HfO2:Gd (Pca2₁, 6.25% cation-site substitution, 1.56% of O sites vacant for charge balance) (ε_xx = ε_yy = -2% referred to the polar phase's (001) plane, this phase's own lowest-energy orientation, one SQS realization, Hf30Gd2O63) was studied in HSE06 on r²SCAN+rVV10 geometries (remark: not checked against measurements; 4f levels left out), where its calculated electronic band gap (counting any defect levels) equals 4.95 eV.
Within HSE06 on r²SCAN+rVV10 geometries, perovskite CaTiO3 with 1 La and 1 K co-substituted on the Ca site in 8 formula units (lowest arrangement found, stress-free, space group R3) (remark: not checked against measurements) is found to have a calculated electronic band gap of 4.17 eV.
Within HSE, polar orthorhombic (Pca21) Hf0.5Zr0.5O2 with Sc on 3.12% of the cation sites and H on 1.56% of the anion sites (stress-free, one quasi-random Zr16Hf15ScO63H cell) (remark: not checked against measurements) is found to have a calculated electronic band gap (counting any defect levels) of 5.67 eV.
HfO2:Gd (Pca2₁, 12.5% cation-site substitution, 3.12% of O sites vacant for charge balance) (ε_xx = ε_yy = -2% referred to the polar phase's (111) plane, this phase's own lowest-energy orientation, one SQS realization, Hf28Gd4O62) was studied in HSE06 on r²SCAN+rVV10 geometries (remark: not checked against measurements; 4f levels left out), where its calculated electronic band gap (counting any defect levels) equals 5.42 eV.
wurtzite-structure GaN with 33.3% of its cation sites occupied by Lu ((0001) film, biaxial strain ε = -1%, one Ga32Lu16N48 quasirandom cell, lowest-lying unconstrained +P to −P path found, 48 f.u.) was studied in HSE06 on r²SCAN+rVV10 geometries, where its calculated electronic band gap (at the transition state) equals 2.98 eV.
Within r²SCAN+rVV10, ZB Al0.75Sc0.25N containing 8.33% zinc and 8.33% titanium (cation basis) (0 GPa, Al28Sc12Ti4Zn4N48 quasirandom supercell, single configuration) (remark: the same calculation in HSE06 missed its lab check) is found to have a calculated electronic band gap (counting any defect levels) of 2.17 eV.
Pca2₁ HfO2 with Ba on 3.12% and Ta on 6.25% of the cation sites (0 GPa, Hf29Ta2BaO64 quasirandom supercell, single configuration) was studied in GGA-PBEsol (remark: not checked against measurements), where its calculated electronic band gap (counting any defect levels) equals 3.39 eV.
perovskite-type BaTiO3 containing 4 K on Ba sites and 4 Ta on Ti sites per 8 formula units (single SQS, unstressed, space group Cc (No. 9)) was studied in HSE06 on r²SCAN+rVV10 geometries (remark: not checked against measurements), where its calculated electronic band gap equals 3.46 eV.
Within HSE06 on r²SCAN+rVV10 geometries, Pca2₁ ZrO2 with 3.12% Y on cation sites and 1.56% Cl on anion sites (no applied stress, Zr31YO63Cl quasirandom supercell (one configuration), homogeneous reversal via polar-spacer layer interchange) (remark: the band's highest image may be no saddle; another path to the same state is lower) is found to have a calculated electronic band gap (at the transition state) of 5.85 eV.
Within HSE06 on r²SCAN+rVV10 geometries, wurtzite GaN with Ca on 16.7% of the cation sites and Si on 16.7% of the cation sites ((0001) film at 0% biaxial strain, one quasi-random Ga32Ca8Si8N48 cell, uniform polarization reversal through the layered hexagonal structure) is found to have a calculated electronic band gap (at the transition state) of 2.42 eV.
Within HSE06 on r²SCAN+rVV10 geometries, wurtzite GaN with Zn on 25% of the cation sites and W on 8.33% of the cation sites (stress-free, one quasi-random Ga32Zn12W4N48 cell, uniform polarization reversal through the layered hexagonal structure) (remark: an electronic state is unsure; a structure has almost no gap, so the k-mesh may be too coarse) is found to have a calculated electronic band gap (at the transition state) of 0.41 eV.
a SnS-type single-layer SnGeSeTe (top sublayer Ge + Se, bottom sublayer Sn + Te) (optimized from a polar starting geometry) was studied in HSE06 on r²SCAN+rVV10 geometries (remark: not checked against measurements; another form is lower than the polar one), where its calculated electronic band gap equals 1.16 eV.
(Zn, La) co-substituted perovskite SrZrO3 (1 Zn on Zr sites and 2 La on Sr sites per 8 formula units) (relaxed to zero stress, lowest-energy configuration sampled, SG P1) was studied in HSE06 on r²SCAN+rVV10 geometries (remark: not checked against measurements), where its calculated electronic band gap equals 4.68 eV.
zinc and tungsten co-doped GaN, hexagonal BN-like polymorph with planarity enforced, 37.5% and 12.5% of cation sites respectively (0 GPa, Ga24Zn18W6N48 quasirandom supercell, single configuration) was studied in HSE06 on r²SCAN+rVV10 geometries (remark: this method missed its lab check; an electronic state is unsure; a structure has almost no gap, so the k-mesh may be too coarse), where its calculated electronic band gap (counting any defect levels) equals 0.45 eV.
Ga2SeTe2 monolayer, α-In2Se3 structure, selenium-gallium-tellurium-gallium-tellurium from the bottom (polar initial geometry, 4-coordinated metal lower and 6-coordinated metal upper, then relaxed) was studied in HSE06 on r²SCAN+rVV10 geometries (remark: not checked against measurements; rough, as the gap is nearly or fully closed; the polar form is unstable; another form is lower than the polar one), where its calculated electronic band gap equals 0.14 eV.
In-doped wurtzite ZnO with In on 12.5% of cation sites and charge-compensating vacancies on 6.25% of cation sites (0 GPa, Zn39In6O48 quasirandom supercell, single configuration) was studied in HSE06 on r²SCAN+rVV10 geometries (remark: this method missed its lab check), where its calculated electronic band gap (counting any defect levels) equals 2.22 eV.
ZrO2:La (Pca2₁, 6.25% cation-site substitution, 1.56% of O sites vacant for charge balance) (ε_xx = ε_yy = -1% referred to the polar phase's (111) plane, this phase's own lowest-energy orientation, one SQS realization, Zr30La2O63) was studied in DFT-LDA (remark: not checked against measurements), where its calculated electronic band gap (counting any defect levels) equals 3.37 eV.
Within HSE06 on r²SCAN+rVV10 geometries, HfO2 in the polar orthorhombic Pca2₁ phase with Y on 12.5% of the cation sublattice, layered by filling adjacent cation planes ⊥ b in turn, and charge-compensating vacancies on 3.12% of O sites (no applied stress, Hf28Y4O62 supercell, polarity inversion in 32 f.u. via the lowest-energy unconstrained route found) is found to have a calculated electronic band gap (at the transition state) of 5.56 eV.
Within HSE06 on r²SCAN+rVV10 geometries, polar orthorhombic (Pca21) Hf0.5Zr0.5O2 (clamped to the polar phase's (011) plane at 0% biaxial strain, in its own lowest orientation, one quasi-random Hf16Zr16O64 cell) (remark: not checked against measurements) is found to have a calculated electronic band gap of 5.72 eV.
Within r²SCAN+rVV10, layered hexagonal phase of ZnS with a cadmium cation fraction of 4.17%, constrained to stay flat (0 GPa, Zn46Cd2S48 quasirandom supercell, single configuration) (remark: the same calculation in HSE06 missed its lab check) is found to have a calculated electronic band gap (counting any defect levels) of 1.85 eV.
Within HSE06 on r²SCAN+rVV10 geometries, Hf0.5Zr0.5O2:Sc (Pca2₁, 12.5% cation-site substitution, 3.12% of O sites vacant for charge balance) ((001) film, equibiaxial strain 0%, one SQS realization, cell contents Hf14Zr14Sc4O62) (remark: not checked against measurements) is found to have a calculated electronic band gap (counting any defect levels) of 5.23 eV.
Within HSE06 on r²SCAN+rVV10 geometries, monolayer AlSe (GaSe type) on monolayer HfSe2, antiparallel-stacked, AbC BaaB (stacking written from the bottom layer up, anion sites capitalized, lattice mismatch fully accommodated by strain) (remark: not checked against measurements) is found to have a calculated electronic band gap of 1.26 eV.
Within DFT-LDA, polar orthorhombic (Pca21) Hf0.5Zr0.5O2 with Zn on 3.12% of the cation sites and compensating vacancies on 1.56% of the O sites (clamped to the polar phase's (111) plane at +2% biaxial strain, in its own lowest orientation, one quasi-random Zr16Hf15ZnO63 cell) (remark: not checked against measurements) is found to have a calculated electronic band gap (counting any defect levels) of 3.52 eV.
polar orthorhombic (Pca21) Hf0.5Zr0.5O2 with Sr on 3.12% of the cation sites and compensating vacancies on 1.56% of the O sites ((001) film at -2% biaxial strain, one quasi-random Zr16Hf15SrO63 cell) was studied in HSE06 on r²SCAN+rVV10 geometries (remark: not checked against measurements), where its calculated electronic band gap (counting any defect levels) equals 5.28 eV.